Calculated properties

Compound, Symmetry, Method, Calculated smallest direct gap [eV]
Cs₂NaLiSe₂, "P-4m2, tetragonal", HSE06, 3.458